Simulation summary

crystal & symmetry & method & result \\
\hline
NaGeNbO$_5$ & P2$_1$/c & DFT (r2SCAN) & Na root mean square displacement (1D RMSD) at 0 K 0.072 Å; Ge root mean square displacement (1D RMSD) at 0 K 0.036 Å; Nb root mean square displacement (1D RMSD) at 0 K 0.033 Å; O root mean square displacement (1D RMSD) at 0 K 0.059 Å \\
1T-hafnium(IV) selenide & - & DFT (r2SCAN) & valence band edge slope dE_v/dT at 300 K with fixed lattice parameters 0.03 meV/K; fixed-lattice zero-point renormalisation of the valence band edge 26 meV; VB edge energy shift ΔE$_v$ at 300 K excluding lattice expansion 25 meV \\